Simulation summary

Q: What does LAK on r²SCAN geometries give for an O atom (bonded to 2 In and 1 Zn at 1.91 to 2.16 Å) in amorphous InGaZnO4 quenched at 270 K/ps (defect-free, melt-quenched sample 5) (remark: such values missed their lab check; a learned potential made the glass)?
A: The oxygen-17 quadrupolar coupling C_Q is 1.94 MHz.